First-principles data

Q: What does r²SCAN give for Rb3NiF5 (space group No. 127)?
A: The magnetic moment per atom is 0.22 μ_B/atom.